{"compound": "HgRbSbSe3(010) slab", "space_group": "P21/c", "system": "top layer half a layer of Hg, then RbSe, from the bulk band edges", "method": "HSE06", "electron affinity [eV]": 2.55}
{"compound": "Na2O2·8H2O(100) slab", "space_group": "C2/c", "system": "top layer H, then O, from the bulk band edges", "method": "r2SCAN+rVV10", "electron affinity [eV]": 0.36}
{"compound": "FeKNa2O3(001) slab", "space_group": "Pnma", "system": "top layer 2 Na, then O, from the bulk band edges", "method": "r2SCAN+U", "electron affinity [eV]": -1.15}
{"compound": "LaMnO6SrTa(010) slab", "space_group": "Pc", "system": "top layer O, then O, from the bulk band edges", "method": "r2SCAN+U", "electron affinity [eV]": 2.08}
{"compound": "Ba2Mg12Sn7(11-20) slab", "space_group": "P-3", "system": "top layer Sn, then Mg, from the bulk band edges", "method": "r2SCAN", "electron affinity [eV]": 2.83}
{"compound": "hexagonal NdO4P(21-30) slab", "system": "top layer O (out of Nd2P2O2), then NdPO3 (out of NdPO6), O, NdPO2 (out of Nd2P2O2), O, NdPO5 (out of NdPO6) and O, from the bulk band edges", "method": "HSE06", "remark": "4f levels left out", "electron affinity [eV]": 1.61}
{"compound": "K3H5P4O14", "space_group": "C2/c", "system": "(100) surface, ending in half a plane of H over O, from the bulk band edges", "method": "HSE06", "electron affinity [eV]": 1.37}
{"compound": "BO3PSr3(11-24) slab", "space_group": "P63/mmc", "system": "top layer O, then Sr, from the bulk band edges", "method": "HSE06", "electron affinity [eV]": -0.36}
{"compound": "As2Ca2OSr2(116) slab", "space_group": "I4/mmm", "system": "top layer half a layer of Sr2O, then As, from the bulk band edges", "method": "r2SCAN+rVV10", "electron affinity [eV]": 2.26}
{"compound": "orthorhombic antiperovskite OSiSr3(010) slab", "system": "top layer half a layer of Sr, then O, from the bulk band edges", "method": "r2SCAN+rVV10", "electron affinity [eV]": 1.54}
{"compound": "K6CoS4", "space_group": "P63mc", "system": "(10-10) surface, ending in K over 2 K, from the bulk band edges", "method": "r2SCAN+rVV10", "electron affinity [eV]": 0.61}
{"compound": "double perovskite IrLa2NaO6(001) slab", "system": "top layer 1.5 O (out of 2 O), then NaIr, from the bulk band edges", "method": "r2SCAN", "electron affinity [eV]": 4.18}
{"compound": "CuGaTe4Zn2(001) slab", "space_group": "I-42m", "system": "top layer half a layer of Zn, then 2 Te, from the bulk band edges", "method": "HSE06", "electron affinity [eV]": 3.34}
{"compound": "tetradymite (Bi2Te2S)", "space_group": "R-3m", "system": "(0001) surface, ending in Te over Bi, from the bulk band edges", "method": "r2SCAN+rVV10", "electron affinity [eV]": 4.63}
{"compound": "ClDyMoO4(001) slab", "space_group": "C2/m", "system": "top layer O, then Mo, from the bulk band edges", "method": "HSE06", "remark": "4f levels left out", "electron affinity [eV]": 4.98}
{"compound": "CuF6Pt(01-1) slab", "space_group": "P-1", "system": "top layer half a layer of F, then half a layer of F and 2 F, from the bulk band edges", "method": "r2SCAN", "electron affinity [eV]": 7.32}
{"compound": "BeN4Si2Zn(110) slab", "space_group": "I-4", "system": "top layer ZnSiN2, then N, from the bulk band edges", "method": "HSE06", "electron affinity [eV]": 1.94}
{"compound": "ordered Sc2Se0.5S2.5(201) slab", "space_group": "C2/m", "system": "top layer half a layer of Se, then S, from the bulk band edges", "method": "r2SCAN", "electron affinity [eV]": 5.90}
{"compound": "Li5La5Si4N12", "space_group": "P-4b2", "system": "(110) surface, ending in half a plane of La4N4 over N, from the bulk band edges", "method": "r2SCAN", "electron affinity [eV]": 0.59}
{"compound": "Rb2HgO2", "space_group": "I4/mmm", "system": "(101) surface, ending in Rb over O, from the bulk band edges", "method": "r2SCAN", "electron affinity [eV]": 0.70}
{"compound": "Bi2F12Zn(001) slab", "space_group": "P-1", "system": "top layer F, then F and F, from the bulk band edges", "method": "r2SCAN+rVV10", "electron affinity [eV]": 8.12}
{"compound": "As3Mg2PSi2(100) slab", "space_group": "C2", "system": "top layer half a layer of As, then MgSi, from the bulk band edges", "method": "r2SCAN", "electron affinity [eV]": 4.08}
{"compound": "Br4Cs2Mn(001) slab", "space_group": "Pnma", "system": "top layer Cs, then 2 Br, from the bulk band edges", "method": "r2SCAN+U+rVV10", "electron affinity [eV]": 1.60}
{"compound": "stannite Cu2GeS4Zn(101) slab", "space_group": "I-42m", "system": "top layer half a layer of Zn, then S, from the bulk band edges", "method": "r2SCAN", "electron affinity [eV]": 4.29}